- Bi4Ag2Ba3 (C2/m): DFT (PBEsol) enthalpy of formation -0.61 eV/atom
- HfTe3Se (Ama2): HSE06 hybrid DFT enthalpy of formation -0.66 eV/atom
- ThCs2I6 (Fm-3m): r2SCAN meta-GGA enthalpy of formation -1.82 eV/atom
- Hf3InC (Cmcm): r²SCAN+SOC (remark: doubtful: it includes the strain energy of another functional's geometry) enthalpy of formation -0.67 eV/atom
- Ca2Ge3O8 (C2/m): HSE06 hybrid DFT enthalpy of formation -2.27 eV/atom
- RuW3S4 (P-1): MACE-MPA-0 (machine-learned potential) enthalpy of formation -0.30 eV/atom
- SnFe5 (P-3m1): r2SCAN meta-GGA enthalpy of formation 0.04 eV/atom
- TiCu2N2 (P-3m1): r2SCAN meta-GGA enthalpy of formation -0.47 eV/atom
- Cd5SSeTe3 (R3m): SCAN+rVV10 (remark: doubtful: it includes the strain energy of another functional's geometry) enthalpy of formation -0.52 eV/atom
- CaYSe2 (P4/mmm): HSE06 hybrid DFT (remark: doubtful: it includes the strain energy of another functional's geometry) enthalpy of formation -2.07 eV/atom
- AuLiCl2 (R-3m): mBEEF enthalpy of formation -1.18 eV/atom
- CuNiLa2 (P21/m): HSE06 hybrid DFT (remark: doubtful: it includes the strain energy of another functional's geometry) enthalpy of formation -0.25 eV/atom
- SrCl2 (P-3m1): r²SCAN+D3(BJ) enthalpy of formation -2.81 eV/atom; vs experiment: SrCl2 (Fm-3m): formation enthalpy = -828.4 kJ/mol (298 K)
- ZnLiNaTe2 (I-4m2): HSE06 hybrid DFT (remark: doubtful: it includes the strain energy of another functional's geometry) enthalpy of formation -0.85 eV/atom
- Ni2Mg (Fd-3m): MACE-MPA-0 (machine-learned potential) enthalpy of formation -0.21 eV/atom; vs experiment: Ni2Mg (Ni2Mg type (C36), P63/mmc): formation enthalpy = -55.3 kJ/mol (298 K)
- HgZnRu2Sc8 (I4/mmm): DFT (PBEsol) enthalpy of formation -0.33 eV/atom
- PdIr4V5 (P4/mmm): optPBE-vdW enthalpy of formation -0.46 eV/atom
- selenium disulfide (Pa-3): SCAN (remark: doubtful: it includes the strain energy of another functional's geometry) enthalpy of formation 0.51 eV/atom
- hafnium monosilicide (Cmmm): r2SCAN meta-GGA enthalpy of formation -0.45 eV/atom; vs experiment: HfSi (Pnma): formation enthalpy = -34 kcal/mol (298 K, listed as formation energy)
- BiK2SbO4 (C2): DFT-LDA enthalpy of formation -1.54 eV/atom
- V3FeP4 (Pm): DFT (PBEsol) enthalpy of formation -0.83 eV/atom
- Bi4InSe7 (P-3m1): r²SCAN+D3(BJ) enthalpy of formation -0.44 eV/atom
- Rh2CoSi (I4/mmm): DFT-LDA enthalpy of formation -0.43 eV/atom
- Zn2N (P42/mnm): r2SCAN meta-GGA enthalpy of formation 0.30 eV/atom